DFT results

Ge2 S5 Sc2 (P3̄m1, no. 164), nanosheet, thickness of 2 layers
functional: DFT-LDA
electron effective mass: 0.25 mₑ

Ge8 S4 Se3 Te1 (Cm, no. 8)
functional: rev-vdW-DF2
electron effective mass: 0.24 mₑ

MgZnSiGeO6 (R3)
functional: DFT (PBEsol)
electron effective mass: 0.33 mₑ

Ca1 O3 Zr1 (P3m1, no. 156)
functional: DFT-LDA
remark: doubtful
electron effective mass: 1.25 mₑ

Hf1 O8 Si2 Zr1 (Pm, no. 6)
functional: r2SCAN+D3(BJ)
remark: doubtful
electron effective mass: 1.96 mₑ

Al1 As3 In2 (Pm, no. 6)
functional: r2SCAN+D3(BJ)
electron effective mass: 0.06 mₑ

In1 N6 Sc3 Y2 (C2/m, no. 12)
functional: r2SCAN meta-GGA
electron effective mass: 0.34 mₑ

Cr1 Sn1 Te3, nanosheet
functional: DFT (PBE)
electron effective mass: 0.56 mₑ

Al2 In2 S5 Se1 (C2, no. 5)
functional: DFT (PBEsol)
electron effective mass: 0.12 mₑ

Al2 In1 O6 Sc1 (R3, no. 146)
functional: vdW-DF-cx
electron effective mass: 0.39 mₑ

Mg1 O4 Zn3 (Amm2, no. 38)
functional: SCAN
electron effective mass: 0.25 mₑ

SnO2 (P63mc), sheet, 5 layers
functional: r2SCAN+D3(BJ)
electron effective mass: 0.28 mₑ

Sc6Ga2AlInN10 (Amm2)
functional: r2SCAN meta-GGA
electron effective mass: 0.31 mₑ

2H-SnS2 (P-3m1), sheet, 4 layers
functional: r2SCAN+rVV10
electron effective mass: 0.39 mₑ

Bi1 I1 Te1 (P3m1, no. 156), nanosheet, thickness of 2 layers
functional: PBE+D3(BJ)
electron effective mass: 0.30 mₑ

Hf1 Na8 O6 (R3̄, no. 148)
functional: DFT (PBE)
electron effective mass: 0.36 mₑ